CrAl in #129 by DFT-r2SCAN → resistivity times mean free path along worst axis 30.4 ×10⁻¹⁶ Ω m²
CoAm2O4 in P-1 by r²SCAN+U → resistivity times mean free path along worst axis 164 ×10⁻¹⁶ Ω m², spin polarisation of current -64 %